Calculated properties

Formula & Symmetry & Theory & Remark & Highest Γ-point phonon frequency [cm^-1] \\
\hline
Cd1 Mg1 O4 Zn2 & Pmm2, orthorhombic & PBEsol & without LO-TO splitting & 546 \\